We ran LC-ωPBE-D3(BJ)/SMD//B3LYP-D4 on Si–Ge bond cleavage in SiH2(GeH3)-GeH3 (a cluster model of SiGe) by OH⁻ in aqueous solution (1 M etchant, 3 more waters treated explicitly, direct channel with no intermediate adduct, distinct from the lowest-lying path found) (remark: this method missed its lab check; ωB97M-V's barriers for Ge and SiGe are far above those from measured etch rates) and found that its Δ‡G at 25 °C (greatest increase from the reactants or any preceding local minimum) is 65.6 kJ/mol.
We ran HSE06 on r2SCAN geometries on an O atom (neighbours Zn at 1.97 Å (which has 4 O), In at 2.10 Å (5 O), In at 2.29 Å (7 O), In at 2.34 Å (6 O); 2.83 Å from the defect) at interstitial H (charge -1; as H on metal; nearest metals Ga at 1.6 Å, In at 2.2 Å, Ga at 3.0 Å, Zn at 3.0 Å and Ga at 3.3 Å) in a-InGaZnO (In:Ga:Zn = 2:3:1) (remark: such values missed their lab check; a learned potential made the glass; usually not the lowest form at this charge; includes a lasting rearrangement of the glass) and found that its ¹⁷O quadrupole coupling constant (C_Q) is 3.97 MHz and its EFG asymmetry parameter η is 0.27.
When nickel replacing gallium (Ni_Ga) in zinc-blende gallium arsenide (μ_tot(q = -1) = 2 μB, μ_tot(q = -2) = 1 μB) is calculated with r2SCAN (remark: one charge would lose its carrier to a band; such values missed their lab check), the reorganization energy in charge state -1, from the optimized geometry of charge state -2 is 0.13 eV, the electron–phonon coupling strength (Huang–Rhys factor) in charge state -1, from the geometry of charge state -2 is 8.9, the effective harmonic phonon energy of the q = -1 potential energy curve in the -1/-2 configuration coordinate diagram is 14 meV, the reorganization energy in charge state -2, from the optimized geometry of charge state -1 is 0.12 eV, the electron–phonon coupling strength (Huang–Rhys factor) in charge state -2, from the geometry of charge state -1 is 8.6 and the effective harmonic phonon energy of the q = -2 potential energy curve in the -1/-2 configuration coordinate diagram is 13 meV.
When dichlorobis(cyclopentadienyl)hafnium adsorbed on amorphous HfO2 with 6.7×10¹⁴ OH/cm² (in-plane cell area 1.19 nm²) is calculated with HSE06-D3(BJ)//r2SCAN+rVV10 (remark: not checked against measurements; one patch of a glass that a learned potential made), the ΔE_ads for the molecularly adsorbed state (negative = stable) is -1.70 eV.
When a Zn atom (bonded to 5 O; to 4 O without the defect; 3.60 Å from the defect) at an O vacancy holding one H (charge -1; as H on metal; the missing O was bonded to 3 In and 1 Zn; nearest metals In at 2.0 Å, In at 2.1 Å, Zn at 2.3 Å, In at 2.5 Å and Zn at 3.3 Å) in a-InGaZnO (In:Ga:Zn = 2:1:1) is calculated with HSE06 on r2SCAN geometries (remark: such values missed their lab check; a learned potential made the glass; it may ionize in a larger cell; metals trap two of the electrons, and in HSE06 such forms are almost never as stable as charge +1; includes a lasting rearrangement of the glass), the ⁶⁷Zn quadrupolar coupling constant C_Q is 21.2 MHz.
We ran r2SCAN on N_O near the a-HfO2/a-InGaZn4O7 interface (within non-crystalline InGaZn4O7, 6.7 Å from interface no. 1) (remark: one site in one model; shallow levels aren't counted; includes a wider rearrangement of the stack) and found that its thermodynamically stable charge state with EF at the valence band maximum of amorphous InGaZn4O7 is 3 e and its stable charge q with the Fermi energy at the amorphous InGaZn4O7 conduction-band edge is -1 e.
We ran CCSD(T)//ωB97X-D3(BJ) on the gas-phase dissociative ionization e⁻ + SnClBr → SnBr + Cl⁺ + 2 e⁻ (remark: not checked against measurements) and found that its 0 K thermochemical threshold energy is 16.76 eV.
When *CH3CH(CH3)CH3 → *CH3C(CH3)CH3 + *H over Ru(0001) is calculated with harmonic transition-state theory on RPBE//rev-vdW-DF2, the log10 of the site-normalized backward rate constant in s⁻¹ at unit coverages, 300 °C is 8.3 and the log10 γ at 300 °C, γ = reaction probability per gas-surface collision is -15.1.